formula, symmetry, case, method, result
Y3PdAg2, P4/mmm, -, r²SCAN, lattice parameter a 3.566 Å; lattice constant c 10.85 Å; D_calc 7.089 g/cc; mean NN distance 3.083 Å; mean Ag–neighbor distance (8 nearest neighbors) 3.132 Å
ZrIr2SSe5, Cm, at 4.5 GPa, r2SCAN+rVV10, lattice parameter a 13.01 Å; cell parameter along the b axis 3.619 Å; lattice constant c 7.801 Å; D_calc 8.490 g/cc; mean NN distance 2.462 Å; minimum first-shell coordination distance d_min of Se 2.476 Å